First-principles data

* diamond cubic silicon, substitutional W impurity (WSi), charge 0, spin 1, about Td symmetry, nucleus: Si with 4 Si at 2.36 Å, 4.53 Å from the atom with the most spin, mean of 12 alike: r2SCAN on HSE06 geometries net unpaired spin inside the atomic Voronoi polyhedron 0.002 electrons
* zinc-blende SiGe (F-43m), P on Si's site next to a vacancy of Si, an ordered alloy, charge 0, spin 1/2, about C1 symmetry, nucleus: Ge with 3 Si at 2.40 to 2.41 Å, with the most spin: r2SCAN on HSE06 geometries (remark: the ground state is unsure) net unpaired spin inside the atomic Voronoi polyhedron 0.380 electrons
* 4H-silicon carbide, substitutional Cl on the C site (ClC), 4H polytype, charge +2, spin 1/2, on the hexagonal site of C, about Cs symmetry, nucleus: Si with 3 C at 1.83 Å, 1 Cl at 2.50 Å and 3 Si at 2.62 to 2.63 Å, with the most spin: PBEsol on HSE06 geometries net unpaired spin inside the atomic Voronoi polyhedron 0.245 electrons
* monoclinic HfO2 (P21/c), N on O's site next to a vacancy of O, charge 0, spin 1/2, on the O site with 4 Hf at a mean 2.20 Å and the O site with 3 Hf at a mean 2.08 Å, about C1 symmetry, nucleus: Hf with 5 O at 2.05 to 2.25 Å and 1 N at 2.08 Å, 3.44 Å from the atom with the most spin: r2SCAN on HSE06 geometries net unpaired spin inside the atomic Voronoi polyhedron 0.168 electrons
* beta-silicon nitride, vacant Si site (VSi), charge -3, spin 1/2, about Cs symmetry, nucleus: Si with 4 N at 1.66 to 1.74 Å, 1.66 Å from the atom with the most spin: hybrid DFT (HSE06) net unpaired spin inside the atomic Voronoi polyhedron 0.005 electrons, Ns↑ − Ns↓ in the atom's PAW sphere -0.003 electrons, net p-electron spin within the atom's projector augmented-wave sphere -0.005 electrons, d-orbital spin population in the atom's PAW sphere 0.008 electrons
* alpha-quartz silica (P3_221, No. 154), complex formed by a vacant Si site and H in an interstitial position (Va_Si–H_i), charge +1, spin 1, about C1 symmetry, nucleus: Si with 4 O at 1.57 to 1.80 Å, part of the defect, 3.48 Å from the atom with the most spin: PBEsol on HSE06 geometries net unpaired spin inside the atomic Voronoi polyhedron 0.001 electrons
* hafnon (hafnium silicate), substitutional F on the O site (FO), charge 0, spin 1/2, about Cs symmetry, nucleus: Si with 3 O at 1.61 to 1.62 Å and 1 Si at 2.66 Å, with the most spin: hybrid DFT (HSE06) (remark: this charge is never the stable one) net unpaired spin inside the atomic Voronoi polyhedron 0.448 electrons, Ns↑ − Ns↓ in the atom's PAW sphere 0.087 electrons, net p-electron spin within the atom's projector augmented-wave sphere 0.135 electrons, d-orbital spin population in the atom's PAW sphere 0.033 electrons
* orthorhombic disilicon dinitride oxide (Cmc2_1, No. 36), complex formed by a vacant O site and H in an interstitial position (Va_O–H_i), charge -2, spin 1/2, about C1 symmetry, nucleus: Si with 1 O at 1.64 Å and 3 N at 1.70 to 1.74 Å, 4.66 Å from the atom with the most spin: r2SCAN on HSE06 geometries net unpaired spin inside the atomic Voronoi polyhedron 0.014 electrons